Simulation summary

Formula & Symmetry & Case & Theory & Remark & Result & lab value \\
\hline
FeCuP & P4/nmm & - & HSE & - & compression modulus 173 GPa & - \\
SnGe3S2Se6 & Pm & - & r²SCAN+D3(BJ) & - & average distance from Sn to its 6 nearest neighbors 2.638 Å; average distance from Ge to its 6 nearest neighbors 2.534 Å & - \\
KGaGeSeS3 & P1 & - & PBEsol+D3(BJ) & - & mh* (harmonic average over directions) 1.861 m_0; enthalpy of mixing ΔH_mix from the I-4 end members KGaGeS4 and KGaGeSe4 1.478 meV/atom & - \\
MgCuAl & Imma & under an applied pressure of 5 GPa & EAM (force field) & - & lowest zone-center optical phonon frequency (negative if imaginary) 59.59 cm-1 & - \\
BeHgZnS3 & Imm2 & -1.5% biaxial strain in the (100) plane & GGA-PBEsol & - & average volume per atom 18.8 Å³/atom & - \\
Na2TaBiO6 & Fm-3m & - & MS1 & - & electron band mass 0.26 m_0 & - \\
M'-type GdTaO4 & - & (001) biaxial strain, ε = -1% & PET-OMat-S (machine-learned potential) & - & lowest zone-center optical phonon frequency (negative if imaginary) 102.0 cm-1 & - \\
CsZnAs & P-6m2 & - & DFT-LDA & - & calculated minimum direct band gap 0.528 eV & - \\
Ga2SbSe & P4/mmm & - & SCAN & - & average volume per atom 21.8 Å³/atom & - \\
Ca2Mg3Al & R-3m & - & r²SCAN+D4 & - & formation energy from the elements -0.14 eV/atom & - \\
Lu3CuO6 & P-1 & uniaxial [100] strain of +3% & r²SCAN+D4 & - & calculated electronic band gap 0.68 eV & - \\
ZrMo2O8 & C2/m & sheared by +2.25% between the [100] and [010] axes & r²SCAN+D3(BJ) & - & nearest-neighbor distance averaged over all atoms 1.785 Å; shortest center-to-vertex distance in the Mo coordination polyhedron 1.710 Å; first-shell Mo bond distance (max.) 1.793 Å & - \\
Na2PbOTe & P4/mmm & - & r²SCAN+D3(BJ) & doubtful: it includes the strain energy of another functional's geometry & formation energy from the elements -1.18 eV/atom & - \\
SrSe & P63/mmc & - & HSE & - & calculated electronic band gap 3.33 eV & SrSe (NaCl type, Fm-3m): optical gap 3.73 eV (300 K, absorption edge) \\
Ga5N2As3 & R3m & - & PBE0+SOC & - & average volume per atom 18.0 Å³/atom & - \\
SnPbYI7 & Cm & - & rev-vdW-DF2 & - & electron band mass 0.34 m_0 & - \\
Co4Ga3Ge & P4/mmm & - & GGA-PBEsol & - & average volume per atom 11.6 Å³/atom & - \\
TaNi & P4/mmm & in the unit cell of TaPt & HSE & - & calculated electronic band gap 0.00 eV & - \\
BeSe & P4/nmm & +1% uniaxial strain along [100], other dimensions held & HISS & - & calculated minimum direct band gap 3.908 eV & unstrained BeSe (zincblende, F-43m): smallest direct gap 5.5 eV (direct gap at zone centre) \\
Nb2FeMn & Fm-3m & - & MACE-MPA-0 (machine-learned potential) & - & Hill shear modulus 59.32 GPa; Hill-averaged Young's modulus 160.9 GPa; second-order elastic constant C11 279.5 GPa; second-order elastic constant C12 139.4 GPa; second-order elastic constant C44 53.07 GPa; polycrystalline Poisson's ratio ν (Hill average) 0.356 & - \\
Pb2ZnSSe2 & P-3m1 & - & DFT-LDA & - & average volume per atom 23.1 Å³/atom & - \\
Ti3NbAl2C2 & P3m1 & - & r²SCAN & - & formation energy from the elements -0.79 eV/atom & - \\
Cu3Si & Pm-3m & - & GGA-PBEsol & - & electronic DOS in a window of about ±0.2 eV centered on the Fermi energy 0.288 states/eV per atom; ⟨vF⟩ 9.669 10⁵ m/s; direction-averaged Drude plasma frequency 8.104 eV; direction-averaged ρλ 7.728 10⁻¹⁶ Ω m²; total energy with respect to the I4/mmm structure 3.74 meV/atom & - \\
Al4PAs2Sb & I-4 & - & GGA-PBEsol & - & formation energy from the elements -0.36 eV/atom & - \\